First-principles data

* trigonal Cl7 Se1 Ta3 [No. 156]: r2SCAN+rVV10 NN Ta–Cl separation 2.41 angstrom, NN Ta–Se separation 2.51 angstrom
* SrNi(SeO4)2 [R-3]: r2SCAN+U local magnetic moment on Ni 1.73 Bohr magnetons
* MgTi23O40 [Cm]: r2SCAN+U conduction-band density-of-states effective mass 14 m₀, conduction band effective density of states N_c at 300 K 1.3e+21 cm⁻³, energy of the next same-spin conduction band above the lowest conduction band 0.00 eV, hole DOS mass m_dh 12 m₀, N_V (300 K) 1.1e+21 cm⁻³, energy offset ΔE to the next same-spin valence band 0.00 eV
* monoclinic Cs3 Np1 Pb2 Te6 [No. 12]: r2SCAN+rVV10 magnetic moment 0.00 μB per atom